DFT results

DFT (PBEsol) run on ScAlN2 (P-4m2), -1% biaxial strain in the (001) plane finished: volume = 12.2 Å³/atom
DFT (PBEsol) run on Sc₂GaN₃ (I4/mmm) finished: mean electron mass = 0.23 m_e
r2SCAN meta-GGA run on TiSi₃C₄ (P-4m2) finished: volume = 11.1 Å³/atom
PET-MAD-S 1.6 (machine-learned potential) run on Pt2Ga3 (P-3m1), +1.5% biaxial strain in the (0001) plane, other dimensions held finished: energy relative to the unstrained cell = 6.622 meV/atom, mean in-plane stress, positive in tension = 4.133 GPa